DFT results

bare Ru(0001), gain peak (mostly the antisymmetric deformation of CH3 bonded to Ru and Si) in the infrared difference spectrum (after less before, reacting groups only, field normal to the surface, 20 cm-1 line width) of the step SiHMe3 → SiMe3* + H*, 1.0 nm² cell / r²SCAN+rVV10 (remark: such values missed their lab check in r2SCAN+rVV10; the product may have lower forms) / harmonic wavenumber: 1336 cm-1
hydroxylated α-cristobalite SiO2(101) (single silanols, 4.9 OH/nm²), band of the bend of OH bonded to Si (the higher in wavenumber of 2 such; 2 modes per cell) at the reacting site after the step O-SiMe3* + Sn(NMe2)4 → O-Sn(NMe2)3* + SiMe3(NMe2) (earlier: SiMe3(NMe2) binds at O-H and loses NMe2 as HNMe2), cell area 1.6 nm² / r²SCAN+rVV10 (remark: such values missed their lab check in r2SCAN+rVV10; the product may have lower forms) / harmonic wavenumber (intensity-weighted mean): 1026 cm-1 / harmonic wavenumber with D in place of H: 780 cm-1
GaN(10-10), clean surface, band of the symmetric C-H stretch of CH3 bonded to N (8 modes per cell) at the reacting site after the step Hf(NMe2)4 → Hf(NMe2)3* + NMe2*, cell area 1.0 nm² / GGA-PBEsol (remark: the product may have lower forms) / harmonic wavenumber (intensity-weighted mean): 2872 cm-1
(-111) facet of monoclinic HfO2 hydroxylated to 2.3 terminal and 2.3 bridging OH sites per nm², band of the O-H stretch of hydrogen-bonded OH bonded to two Hf (the higher in wavenumber of 2 such; one mode per cell) at the reacting site after the step O-H* + MoOCl4 → O-MoOCl3* + HCl, cell area 1.3 nm² / rev-vdW-DF2 (remark: such values missed their lab check in r2SCAN+rVV10; other bonds also changed, which the equation doesn't show; the product may have lower forms) / harmonic wavenumber: 3227 cm-1
amorphous InGaZnO4 surface model (OH coverage = 6.9 nm⁻²), band of the symmetric C-H stretch of CH2 bonded to C and N (2 modes per cell) at the reacting site before the step O-H* + O-SiH2(NEt2)* → (O)2SiH2* + HNEt2 (earlier: SiH2(NEt2)2 binds at O-H and loses NEt2 as HNEt2), cell area 1.2 nm² / rev-vdW-DF2 (remark: such values missed their lab check in r2SCAN+rVV10; one small patch, and a learned potential made the glass) / harmonic wavenumber (intensity-weighted mean): 2906 cm-1
β-Si3N4(0001) with 6.0 NH2 and 6.0 NH per nm², loss peak (mostly the antisymmetric N-H stretch of weakly hydrogen-bonded NH2 bonded to Si) in the infrared difference spectrum (after less before, reacting groups only, field normal to the surface, 20 cm-1 line width) of the step N-H* + Si(nPr)(OMe)3 → N-Si(nPr)(OMe)2* + MeOH, 1.5 nm² cell / r²SCAN+rVV10 (remark: such values missed their lab check in r2SCAN+rVV10; the product may have lower forms) / harmonic wavenumber: 3605 cm-1
hydrogen-terminated silicon (100)-(2×1) with one hydrogen atom at each end of every dimer, band of the symmetric C-H stretch of CH3 bonded to C (6 modes per cell) at the reacting site after the step Si-H* + Mo(NtBu)2(NMe2)2 → Si-Mo(NtBu)2(NMe2)* + HNMe2, cell area 1.2 nm² / GGA-PBEsol (remark: the product may have lower forms) / harmonic wavenumber (intensity-weighted mean): 2948 cm-1
Ir(111), with a quarter layer of O in fcc hollows (2×2), band of the bend of CH bonded to two C, Ir and Pt (mixed with the bend of CH bonded to two C and Pt; C-C stretch of CH bonded to two C and Pt; the 2nd highest in wavenumber of 4 such; one mode per cell) at the reacting site after the step Pt(MeCp)Me3 → C9H15Pt* + H* (Pt(MeCp)Me3 dissociates at a C-H bond of the ring's methyl), 1.0 nm² cell / rev-vdW-DF2 (remark: such values missed their lab check in r2SCAN+rVV10; the product may have lower forms) / harmonic wavenumber: 988 cm-1